1. partially F-substituted Ge(100)-(2×1) with one OH and one H per dimer and all OH on the same side of the row, 0.8 OH nm⁻² exchanged for F, removal of one surface atom as GeF(g), periodic surface cell, 1.28 nm² in area: rev-vdW-DF2//r²SCAN+rVV10 (remark: not checked against measurements; an upper bound) energy cost of removal at the easiest site found, with any ligands abstracted from the surface 4.20 eV